DFT results

- tetragonal BeGa2S4 (space group I-4): r2SCAN shifted to the HSE06 gap refractive index extrapolated to infinite wavelength 2.34, ε_inf 5.47, optical constant n at 589 nm 2.43, zero-frequency electronic birefringence Δn(0) 0.006, birefringence at a wavelength of 589 nm 0.006, Abbe's number 21
- trigonal Fr3Cm(PO4)2 (space group P-3m1): r2SCAN shifted to the HSE06 gap refractive index extrapolated to infinite wavelength 1.71, ε_inf 2.93, optical constant n at 589 nm 1.73, zero-frequency electronic birefringence Δn(0) 0.026, birefringence at a wavelength of 589 nm 0.028, Abbe's number 64
- monoclinic K5EuMo4O16 (space group P2/m): r2SCAN shifted to the HSE06 gap refractive index extrapolated to infinite wavelength 1.79, ε_inf 3.20, optical constant n at 589 nm 1.82, zero-frequency electronic birefringence Δn(0) 0.035, birefringence at a wavelength of 589 nm 0.038, Abbe's number 34
- orthorhombic SrZnOS (space group Pnma): r2SCAN shifted to the HSE06 gap refractive index extrapolated to infinite wavelength 2.03, ε_inf 4.13, optical constant n at 589 nm 2.10, zero-frequency electronic birefringence Δn(0) 0.127, birefringence at a wavelength of 589 nm 0.148, Abbe's number 23
- orthorhombic MgCuAs (space group Pnma): r2SCAN shifted to the HSE06 gap refractive index extrapolated to infinite wavelength 3.88, ε_inf 15.0, optical constant n at 589 nm 4.72, zero-frequency electronic birefringence Δn(0) 0.177, birefringence at a wavelength of 589 nm 0.713, direct-transition absorption onset at α = 1 × 10⁴ cm⁻¹ 0.62 eV
- monoclinic Ca2GdSbO6 (space group Pc): r2SCAN shifted to the HSE06 gap refractive index extrapolated to infinite wavelength 1.89, ε_inf 3.57, optical constant n at 589 nm 1.92, zero-frequency electronic birefringence Δn(0) 0.031, birefringence at a wavelength of 589 nm 0.032, Abbe's number 47
- monoclinic Y2O2(O2) (space group C2/m): r2SCAN shifted to the HSE06 gap refractive index extrapolated to infinite wavelength 1.90, ε_inf 3.63, optical constant n at 589 nm 1.93, zero-frequency electronic birefringence Δn(0) 0.139, birefringence at a wavelength of 589 nm 0.148, Abbe's number 48
- orthorhombic BaSrPb2Br8 (space group Pmmm): r2SCAN shifted to the HSE06 gap+SOC refractive index extrapolated to infinite wavelength 2.08, ε_inf 4.33, optical constant n at 589 nm 2.19, zero-frequency electronic birefringence Δn(0) 0.008, birefringence at a wavelength of 589 nm 0.013, Abbe's number 13
- tetragonal Cu2MgTiSe4 (space group I-42m): r2SCAN shifted to the HSE06 gap refractive index extrapolated to infinite wavelength 2.86, ε_inf 8.18, optical constant n at 589 nm 3.67, zero-frequency electronic birefringence Δn(0) 0.244, birefringence at a wavelength of 589 nm 0.632, direct-transition absorption onset at α = 1 × 10⁴ cm⁻¹ 1.84 eV
- cubic perovskite BaPuO3: r2SCAN shifted to the HSE06 gap refractive index extrapolated to infinite wavelength 2.01, ε_inf 4.05, optical constant n at 589 nm 2.05, Abbe's number 36, direct-transition absorption onset at α = 1 × 10⁴ cm⁻¹ 4.10 eV, calculated offset of the absorption onset above the band gap 0.63 eV
- orthorhombic CsOH·2H2O (space group Pca2_1): r2SCAN shifted to the HSE06 gap refractive index extrapolated to infinite wavelength 1.53, ε_inf 2.36, optical constant n at 589 nm 1.55, zero-frequency electronic birefringence Δn(0) 0.009, birefringence at a wavelength of 589 nm 0.009, Abbe's number 69
- BeIn2S4 (space group I-42m): r2SCAN shifted to the HSE06 gap refractive index extrapolated to infinite wavelength 2.33, ε_inf 5.42, optical constant n at 589 nm 2.46, zero-frequency electronic birefringence Δn(0) 0.027, birefringence at a wavelength of 589 nm 0.036, Abbe's number 12